Calculated properties

Ag2CuSnSe4 [I-4], substitutional Au impurity at the Cu site (Au_Cu), 1 in 4 by DFT (LDA) (remark: doubtful: it includes the strain energy of another functional's geometry) -> substitution energy 0.69 eV
1T-TiSe2 [P-3m1], Ca substituting for Ti, 1 in 9 by rVV10 -> substitution energy 0.70 eV